Calculated properties

LDA predicts that a parallel bilayer of ZrSe2 on GaSe midway between AbbA BcA and AbbA CaB stacking (sites lettered from the bottom, anions in capitals, strained to a common lattice) (remark: not checked against measurements) has an energy relative to AbbA BcA stacking of 26.12 meV per unit cell, an interlayer spacing between the facing atomic planes of 3.098 Å and an electrostatic potential step (vacuum above minus below) of -109.9 mV.